Compound  Space group  System  Functional  Result
Mn2PtTi  P4/mmm, #123  parallel magnetic moments  PBEsol  magnetization M 0.99 μB per atom
CuPd7  I4/mmm, #139  lattice fixed to that of Ag7Cu  PBEsol  mean density of states in a window of roughly ±0.2 eV centred on EF 1.820 states/eV per atom; Hill shear modulus 32.93 GPa; Young's modulus (Voigt–Reuss–Hill average) 88.58 GPa; single-crystal elastic constant C11 123.7 GPa; single-crystal elastic constant C12 76.20 GPa; single-crystal elastic constant C13 83.43 GPa
CN2Nb2V  P-3m1, #164  -  PBEsol  heat of formation -0.99 eV per atom
LaCmBr3Cl3  P-6, #174  [11-20] axis strained uniaxially by -3%  PBEsol  magnetization M 0.88 μB per atom
silicon(IV) selenide  P-3m1, #164  (0001) biaxial strain, ε = +0.75%  MACE-MPA-0+D3(BJ) (machine-learned potential)  strain energy 1.392 meV per atom; average in-plane stress (σxx + σyy)/2 (tensile > 0) 1.413 GPa
LiTlO  C2/m  -  r2SCAN+D3(BJ)  mean atomic volume 15.9 Å3/atom
C5Sn4W  P3m1, #156  -  PET-MAD-S 1.6 (machine-learned potential)  minimum optical phonon frequency ω_min at the Γ point (imaginary modes negative) 51.55 cm-1
Ag2LaS4Y  I-4m2, #119  -  revTPSS  calculated band gap 0.44 eV